{"formula": "fluorite CaF2", "case": "Co_i", "xc": "DFT-r2SCAN", "r_min(Co–F), charge state q = +3 [Å]": 2.04, "r_min(Co–F), charge state q = +2 [Å]": 2.17, "r_min(Co–F), charge state q = +1 [Å]": 2.22, "r_min(Co–F), charge state q = 0 [Å]": 2.43, "r_min(Co–F), charge state q = -1 [Å]": 2.02, "r_min(Co–F), charge state q = -2 [Å]": 2.01}
{"formula": "Te-doped InN (P63mc, 2.78% of N sites substituted, 8.9×10²⁰ cm⁻³)", "case": "regularly spaced neutral dopants, constrained to the pristine r2SCAN cell, no SO coupling", "xc": "HSE06 on r²SCAN geometries", "remark": "this method missed its lab check", "Fermi level relative to the valence band maximum [eV]": 2.136, "energy upshift ΔE of the fundamental absorption edge [eV]": 1.646, "electron optical mass [m_e]": 0.381, "intraband plasma frequency [eV]": 1.80}